{"compound": "tetragonal intermetallic TaCoIr2", "space_group": "I-4m2, tetragonal", "method": "DFT-HSE06", "mean density of states in a window of roughly ±0.2 eV centred on E_F [states/eV per atom]": 0.516, "average band velocity magnitude at E_F [10⁵ m/s]": 3.622}
{"compound": "tetragonal CCaGe", "space_group": "P4/nmm, tetragonal", "method": "WC", "mean density of states in a window of roughly ±0.2 eV centred on E_F [states/eV per atom]": 0.257}
{"compound": "Ta2GaB", "space_group": "P63/mmc", "method": "HISS+SOC", "mean density of states in a window of roughly ±0.2 eV centred on E_F [states/eV per atom]": 0.190}
{"compound": "tetragonal rubidium copper fluoride Rb2CuF5", "space_group": "P4/mmm, tetragonal", "method": "PBEsol+SOC", "remark": "not the ground state", "mean density of states in a window of roughly ±0.2 eV centred on E_F [states/eV per atom]": 0.386, "largest on-site spin moment [μB]": 0.550, "largest magnitude of the atomic orbital moment μ_L [μB]": 0.069}
{"compound": "tetragonal intermetallic IrCu8", "space_group": "I4/mmm, tetragonal", "system": "under uniaxial strain of +1.5% in the [110] direction", "method": "DFT-PBEsol", "mean density of states in a window of roughly ±0.2 eV centred on E_F [states/eV per atom]": 0.476, "strain energy [meV/atom]": 0.757, "axial stress under uniaxial loading (tensile positive) [GPa]": 1.308}
{"compound": "hexagonal C2GaHf4P", "space_group": "P-6m2, hexagonal", "method": "r2SCAN+SOC", "mean density of states in a window of roughly ±0.2 eV centred on E_F [states/eV per atom]": 0.322}
{"compound": "SrMgZnAl2", "space_group": "I-4m2", "method": "DFT-HSE06", "mean density of states in a window of roughly ±0.2 eV centred on E_F [states/eV per atom]": 0.385}
{"compound": "Y2LiSn", "space_group": "P4/mmm", "method": "DFT-r2SCAN", "mean density of states in a window of roughly ±0.2 eV centred on E_F [states/eV per atom]": 0.760, "average band velocity magnitude at E_F [10⁵ m/s]": 3.337, "polarization-averaged intraband plasma energy [eV]": 3.332, "free-carrier plasma energy in the ab plane [eV]": 3.460, "ω_p ∥ c [eV]": 3.059, "ρ_0λ averaged over transport directions [10⁻¹⁶ Ω m²]": 17.46}
{"compound": "Nb3TiCN2", "space_group": "Imm2", "method": "HISS", "mean density of states in a window of roughly ±0.2 eV centred on E_F [states/eV per atom]": 0.297}
{"compound": "hexagonal SeSnTe", "space_group": "P63mc, hexagonal", "method": "r2SCAN+rVV10", "mean density of states in a window of roughly ±0.2 eV centred on E_F [states/eV per atom]": 0.230}
{"compound": "B2 LiPd", "method": "WC", "mean density of states in a window of roughly ±0.2 eV centred on E_F [states/eV per atom]": 0.329, "average band velocity magnitude at E_F [10⁵ m/s]": 7.691}
{"compound": "monoclinic Al2AsGa2N3", "space_group": "Cm, monoclinic", "method": "TPSS", "mean density of states in a window of roughly ±0.2 eV centred on E_F [states/eV per atom]": 0.077}
{"compound": "tetragonal intermetallic LaAgBi2", "space_group": "P4/nmm, tetragonal", "method": "r2SCAN+SOC", "mean density of states in a window of roughly ±0.2 eV centred on E_F [states/eV per atom]": 0.269}
{"compound": "Ca2PdSn3", "space_group": "Cm", "method": "DFT-PBEsol", "mean density of states in a window of roughly ±0.2 eV centred on E_F [states/eV per atom]": 0.460, "G_H [GPa]": 25.37, "Hill-averaged Young's modulus [GPa]": 66.29, "polarization-averaged intraband plasma energy [eV]": 3.191, "ρ_0λ averaged over transport directions [10⁻¹⁶ Ω m²]": 25.21, "Poisson's ratio (Hill)": 0.306}
{"compound": "LaAgPdAu", "space_group": "Pmmm", "system": "on the lattice of LaRhPdAu", "method": "DFT (LDA)", "mean density of states in a window of roughly ±0.2 eV centred on E_F [states/eV per atom]": 0.719, "average band velocity magnitude at E_F [10⁵ m/s]": 3.956}
{"compound": "tetragonal intermetallic SrTiPd2Al", "space_group": "I-4m2, tetragonal", "method": "DFT-r2SCAN", "mean density of states in a window of roughly ±0.2 eV centred on E_F [states/eV per atom]": 1.123, "polarization-averaged intraband plasma energy [eV]": 2.967, "free-carrier plasma energy in the ab plane [eV]": 3.341, "ω_p ∥ c [eV]": 2.021, "ρ_0λ averaged over transport directions [10⁻¹⁶ Ω m²]": 14.33, "bulk resistivity × MFP, basal plane [10⁻¹⁶ Ω m²]": 11.65}
{"compound": "hexagonal intermetallic YMgAl", "space_group": "P-62m, hexagonal", "method": "DFT-r2SCAN", "mean density of states in a window of roughly ±0.2 eV centred on E_F [states/eV per atom]": 0.521}
{"compound": "Ti2CuZn", "space_group": "I4/mmm", "method": "WC", "mean density of states in a window of roughly ±0.2 eV centred on E_F [states/eV per atom]": 1.184, "average band velocity magnitude at E_F [10⁵ m/s]": 3.446}
{"compound": "hexagonal yttrium platinum palladium phosphide Y2PtPdP2", "space_group": "P-6m2, hexagonal", "method": "PBEsol+SOC", "mean density of states in a window of roughly ±0.2 eV centred on E_F [states/eV per atom]": 0.390}
{"compound": "tetragonal strontium zinc gallium silicide SrZn2GaSi", "space_group": "I4mm, tetragonal", "system": "under uniaxial strain of +0.8% in the [100] direction", "method": "DFT-r2SCAN", "mean density of states in a window of roughly ±0.2 eV centred on E_F [states/eV per atom]": 0.236, "strain energy [meV/atom]": 0.384, "axial stress under uniaxial loading (tensile positive) [GPa]": 0.853}
{"compound": "tetragonal intermetallic Au2AgCoIn2", "space_group": "P-4m2, tetragonal", "method": "PBEsol+SOC", "remark": "not the ground state", "mean density of states in a window of roughly ±0.2 eV centred on E_F [states/eV per atom]": 0.707, "largest on-site spin moment [μB]": 1.748, "largest magnitude of the atomic orbital moment μ_L [μB]": 0.142}
{"compound": "orthorhombic intermetallic Hf4Nb4InGa", "space_group": "Cmmm, orthorhombic", "method": "DFT-PBEsol", "mean density of states in a window of roughly ±0.2 eV centred on E_F [states/eV per atom]": 0.905, "G_H [GPa]": 49.17, "Hill-averaged Young's modulus [GPa]": 131.6, "Poisson's ratio (Hill)": 0.338, "longitudinal acoustic velocity (polycrystalline average) [km/s]": 4.258, "isotropic aggregate V_S [km/s]": 2.108}
{"compound": "tetragonal tantalum titanium niobium silicide TaTiNb4Si4", "space_group": "P4/m, tetragonal", "system": "(001) plane strained biaxially by +0.5%", "method": "DFT-r2SCAN", "mean density of states in a window of roughly ±0.2 eV centred on E_F [states/eV per atom]": 0.510, "strain energy [meV/atom]": 1.013, "half-trace of the in-plane stress tensor (compression negative) [GPa]": 1.948}
{"compound": "L12 NbRu3", "space_group": "Pm-3m, cubic", "system": "under uniaxial strain of +1% in the [001] direction", "method": "DFT-HSE06", "mean density of states in a window of roughly ±0.2 eV centred on E_F [states/eV per atom]": 0.888, "average band velocity magnitude at E_F [10⁵ m/s]": 6.026, "strain energy [meV/atom]": 1.208, "axial stress under uniaxial loading (tensile positive) [GPa]": 2.593}